Simulation summary

According to r²SCAN, tetragonal In1 Ru3 V2 (space group P4/mmm, #123) has an imaginary dielectric function ε2 (interband only) at 3 eV of 31 and an imaginary dielectric function ε2 (interband only) at 5 eV of 10.
At the r²SCAN level, trigonal S1 Sc1 Y1 (space group P3m1, #156) shows an imaginary dielectric function ε2 (interband only) at 3 eV of 8.0 and an imaginary dielectric function ε2 (interband only) at 5 eV of 6.1.
At the r²SCAN level, monoclinic Sb5 Sc6 Se1 (space group C2/m, #12) shows an imaginary dielectric function ε2 (interband only) at 3 eV of 13 and an imaginary dielectric function ε2 (interband only) at 5 eV of 6.9.
According to r²SCAN, cubic In1 La1 Rh4 (space group F-43m, #216) has an imaginary dielectric function ε2 (interband only) at 0.5 eV of 103, an imaginary dielectric function ε2 (interband only) at 0.75 eV of 65, an imaginary dielectric function ε2 (interband only) at 1 eV of 44, an imaginary dielectric function ε2 (interband only) at 1.25 eV of 39, an imaginary dielectric function ε2 (interband only) at 1.5 eV of 33 and an imaginary dielectric function ε2 (interband only) at 2 eV of 26.